Calculated properties

GaGeSe [#166] | HSE06+D3 | computed energy gap 1.05 eV
TiPtNiZn [#119], (100) face, 7.6 Å thick layer | WC | computed energy gap 0.00 eV
perovskite InCrO3, (001) face, 5.2 Å thick layer | HISS (remark: not the ground state) | computed energy gap 3.16 eV
Ni3Si [Pm-3m], (311) surface, 5.2 Å film | DFT (LDA) | computed energy gap 0.00 eV; vs experiment: bulk Ni3Si (Pm-3m): band gap = 0 eV (metallic, no gap)
FePtPdNi [#119] | BEEF-vdW | computed energy gap 0.00 eV
Ti2Rh6B [#225] | DFT-HSE06 | computed energy gap 0.00 eV
Hf2ZrS3Se3 [#157], sheet, 3-layer slab | DFT-r2SCAN | computed energy gap 0.97 eV
MgZnGa [C2/m], (010) surface, 8.5 Å film | DFT-HSE06 | computed energy gap 0.00 eV